crystal  case  functional  remark  result
wz-GaN with a cation-site In concentration of 50%  stress-free, one quasi-random Ga24In24N48 cell  HSE06  this method missed its lab check  computed E_gap (counting any defect levels) 1.68 eV
Pca2₁ Hf0.5Zr0.5O2 with an uncompensated oxygen-vacancy concentration of 1.56% of the O sublattice  (001) film at -2% biaxial strain, one quasi-random Hf16Zr16O63 cell, uniform polarization reversal with the polar and spacer layers swapping roles  HSE06 on r2SCAN+rVV10 geometries  -  computed E_gap (at the transition state) 2.33 eV
wz-GaN with a cation-site Lu concentration of 8.33%  (0001) film at +1% biaxial strain, one quasi-random Ga44Lu4N48 cell, uniform polarization reversal through the layered hexagonal structure  HSE06 on r2SCAN+rVV10 geometries  -  computed E_gap (at the transition state) 2.93 eV
P42/nmc tetragonal HfO2, Fe on 12.5% of cation sites, compensating O vacancies on 3.12% of O sites  stress-free, one quasi-random Hf28Fe4O62 cell  HSE06  not checked against measurements; the tetragonal cell is distorted, and is tetragonal only on average  computed E_gap (counting any defect levels) 3.65 eV
wurtzite GaN with Er on 50% of the cation sites  stress-free, one quasi-random Ga24Er24N48 cell  r²SCAN  the same calculation in HSE06 missed its lab check; 4f levels left out  computed E_gap (counting any defect levels) 2.24 eV
antipolar orthorhombic (Pbca) ZrO2 with Ca on 3.12% of the cation sites and compensating vacancies on 1.56% of the O sites  clamped to the polar phase's (111) plane at +3% biaxial strain, in its own lowest orientation, one quasi-random Zr31CaO63 cell  HSE06 on r2SCAN+rVV10 geometries  not checked against measurements  computed E_gap (counting any defect levels) 5.20 eV
Sr-doped tetragonal HfO2 (P42/nmc, 6.25% cation substitution, 3.12% of O sites vacant for charge compensation) with dopants sequentially filling adjacent cation planes perpendicular to the b axis of the polar phase  stress-free, Hf30Sr2O62 cell  HSE06 on r2SCAN+rVV10 geometries  not checked against measurements; the tetragonal cell is distorted, and is tetragonal only on average  computed E_gap (counting any defect levels) 5.57 eV
Pbca HfO2 doped with 6.25% Y on the cation sublattice, with 1.56% charge-compensating plus 1.56% uncompensated vacancies on the O sublattice  stress-free, one quasi-random Hf30Y2O62 cell  HSE06 on r2SCAN+rVV10 geometries  not checked against measurements  computed E_gap (counting any defect levels) 2.29 eV
wz-Ga0.75Sc0.25N with a cation-site La concentration of 4.17%  stress-free, one quasi-random Ga34Sc12La2N48 cell  HSE06 on r2SCAN+rVV10 geometries  this method missed its lab check  computed E_gap (counting any defect levels) 3.39 eV
rutile-type TiO2  (101) film clamped to the lattice of RhO2, space group P21/c  DD-PBE0 on r2SCAN+rVV10 geometries  not checked against measurements  computed E_gap 3.01 eV
CaTiO3 (perovskite)  (001) film at 0% biaxial strain, space group Pnma  DD-PBE0 on r2SCAN+rVV10 geometries  not checked against measurements  computed E_gap 3.87 eV
polar orthorhombic (Pca21) Hf0.25Zr0.75O2  stress-free, one quasi-random Zr24Hf8O64 cell, lowest unconstrained path found for polarization reversal in 32 formula units  HSE06 on r2SCAN+rVV10 geometries  -  computed E_gap (at the transition state) 5.88 eV
wz-ZnO with a cation-site Mg concentration of 66.7%  (0001) film at -2% biaxial strain, one quasi-random Mg32Zn16O48 cell  HSE06 on r2SCAN+rVV10 geometries  this method missed its lab check  computed E_gap (counting any defect levels) 4.20 eV
tetragonal (P42/nmc) Hf0.5Zr0.5O2  clamped to the polar phase's (111) plane at 0% biaxial strain, in its own lowest orientation, one quasi-random Hf16Zr16O64 cell  HSE06 on r2SCAN+rVV10 geometries  not checked against measurements  computed E_gap 5.94 eV
polar orthorhombic (Pca21) HfO2 with Al on 6.25% of the cation sites and compensating vacancies on 1.56% of the O sites  (001) film at 0% biaxial strain, one quasi-random Hf30Al2O63 cell  LDA  not checked against measurements  computed E_gap (counting any defect levels) 3.76 eV
Al0.67Sc0.33N:Ga (16.7 cat%), layered hexagonal structure with the layers fixed flat  stress-free, one quasi-random Al24Sc16Ga8N48 cell  HSE06 on r2SCAN+rVV10 geometries  this method missed its lab check  computed E_gap (counting any defect levels) 2.85 eV
AlN:Dy (33.3 cat%), layered hexagonal structure with the layers fixed flat  stress-free, one quasi-random Al32Dy16N48 cell  HSE06 on r2SCAN+rVV10 geometries  this method missed its lab check; 4f levels left out  computed E_gap (counting any defect levels) 2.39 eV
Mg-doped polar orthorhombic ZrO2 (Pca2₁) with Mg on 3.12% of cation sites and charge-compensating vacancies on 1.56% of O sites  (001) film at -3% biaxial strain, one quasi-random Zr31MgO63 cell, uniform polarization reversal with the polar and spacer layers swapping roles  HSE06 on r2SCAN+rVV10 geometries  -  computed E_gap (at the transition state) 5.28 eV
anatase TiO2:Zr (1 Zr_Ti per 8 f.u.)  (101) film at 0% biaxial strain, space group P-42m  HSE06 on r2SCAN+rVV10 geometries  not checked against measurements  computed E_gap 3.68 eV
B3-type Al0.67Sc0.33N with B at 8.33% cation-site occupancy  stress-free, one quasi-random Al28Sc16B4N48 cell  r2SCAN+rVV10  the same calculation in HSE06 missed its lab check  computed E_gap (counting any defect levels) 2.16 eV
0°-aligned SnSe2-on-GaSe heterobilayer with AbbA-BcA stacking order  sites lettered from the bottom, anions in capitals, strained to a common lattice  HSE06 on r2SCAN+rVV10 geometries  not checked against measurements  computed E_gap 1.19 eV
P42/nmc ZrO2 containing 12.5 cation% Y, 6.25 cation% Ce and compensating vacancies on 3.12% of O sites  stress-free, one quasi-random Zr26Y4Ce2O62 cell  HSE06  not checked against measurements; the tetragonal cell is distorted, and is tetragonal only on average  computed E_gap (counting any defect levels) 3.86 eV
monoclinic P21/c HfO2 with 6.25% cation-site Pb doping and 3.12% of O sites vacant for charge compensation  stress-free, one quasi-random Hf30Pb2O62 cell  HSE06 on r2SCAN+rVV10 geometries  not checked against measurements  computed E_gap (counting any defect levels) 4.14 eV
monoclinic (P21/c) HfO2 with Al on 3.12% of the cation sites and F on 1.56% of the anion sites  stress-free, one quasi-random Hf31AlO63F cell  r2SCAN+rVV10  not checked against measurements  computed E_gap (counting any defect levels) 4.57 eV